Computed values

[vdW-DF-C09] fluorite CdF2 (Fm-3m), -1.5% uniaxial strain along [110]: electron band mass = 0.36 m0; vs experimental value: unstrained CdF2 (Fm-3m): electron mass = 0.4 m_e
[rSCAN] LiHTa2O6 (R3): electron band mass = 1.52 m0
[PBE+D3] AlInO3 (R3c), biaxially strained by +1.5% in the (0001) plane: electron band mass = 0.26 m0
[LAK] SnGeTi4O12 (C2): electron band mass = 1.39 m0
[GGA-PBEsol] SbTaO4 (I-4m2) (remark: doubtful): electron band mass = 0.53 m0
[r²SCAN] BiZrCaKO6 (F-43m), constrained to the KCaZrNbO6 lattice: electron band mass = 0.36 m0
[MS2] CuGaCl4 (Cmmm): electron band mass = 0.50 m0
[GGA-PBEsol] GaAl2N3 (Cm), -0.75% biaxial strain in the (010) plane: electron band mass = 0.27 m0